1. Pd3Ni5 in #166, manganese replacing nickel (next to 12 Ni), 20% Mn: PBEsol+DMFT largest lasting moment of a d shell in the paramagnet 3.446 μB, largest instantaneous moment of a d shell 3.635 μB
2. ordered GaAs0.5Sb0.5 in #31: HSEsol computed widest gap near the Fermi level 0.787 eV, computed gap between filled and empty levels 0.787 eV; vs experiment: GaAs0.5Sb0.5 (alloy, F-43m): band gap = 0.81 eV
3. (100) HfAuN surface in #59, 9.2 Å film: r2SCAN+SOC surface energy 1.72 J/m²
4. Nb2Co2GaBi in #122, neutral niobium vacancy, 24-atom cell: DFT-r2SCAN (remark: doubtful) mean outward shift of the defect site's first shell of neighbours -0.011 Å, largest shift of a host atom 0.107 Å
5. HfPtSe2Te2 in #8, freestanding sheet, 2 layers: BEEF-vdW (remark: doubtful: the gap is so narrow that the bands may be crossed or inverted) computed band gap 0.08 eV
6. L12 trinickel silicide: DFT-r2SCAN lattice constant a 3.466 Å, density 8.141 g/cm³, mean distance to the nearest neighbour 2.451 Å, mean distance from Si to its 12 nearest neighbours 2.451 Å; vs experiment: a = 3.497 Å (L1_2), density = 7.9 g/cm³ (cubic)
7. VNi3Se4 in #215, manganese replacing vanadium, 1 in 4: DFT-r2SCAN (remark: doubtful: the cells may be in different spin or electronic states, so their differences needn't come from the stated change) density of states within about 0.4 eV of the Fermi level 0.677 states/eV per atom
8. (100) LaRhSn2 surface in #63, 11.3 Å film: DFT-r2SCAN work function 3.76 eV